At the r2SCAN+rVV10 level, SiMe2Cl2 adsorbed on amorphous HfO2 with 6.7 OH per nm² (undissociated, 0.84 molecules/nm²) (remark: one small patch, and a learned potential made the glass; at best metastable, as a reacted form is lower in r2SCAN+rVV10; a bond of the surface opens) shows a Bader net charge on the adsorbed molecule or its fragments of 0.06 e and a shift in the local vacuum level above the surface upon adsorption of 0.32 eV.
According to rev-vdW-DF2, BF adsorbed on Rh(211) has a net adsorbate charge (Bader partitioning of the electron density) of 0.06 e, an adsorbate-induced work function change, one adsorbate per 1.07 nm² of 0.18 eV and an ω_max of the adsorbate (harmonic) of 1135 cm⁻¹.
At the r2SCAN+rVV10 level, benzene adsorbed on bare Ru(0001) (undissociated, 0.99 molecules/nm²) shows a Bader net charge on the adsorbed molecule or its fragments of -0.39 e and an adsorption-induced work function change of -1.04 eV.
According to rev-vdW-DF2, H2 adsorbed on the (111) face of iridium with an existing adlayer of 3.1 acac/nm² (1.61 nm² cell, acac: acetylacetonate) (remark: an adsorbed state may be short-lived; only a state on top of the layer, and a chemisorbed one may have been missed; it may split as it lands; the layer has a lower arrangement that the search missed; the search may have missed a lower arrangement of the layer) has a net adsorbate charge (Bader partitioning of the electron density) of 0.00 e, a work function change upon adsorption, ΔΦ of 0.02 eV and an ω_max of the adsorbate (harmonic) of 4277 cm⁻¹.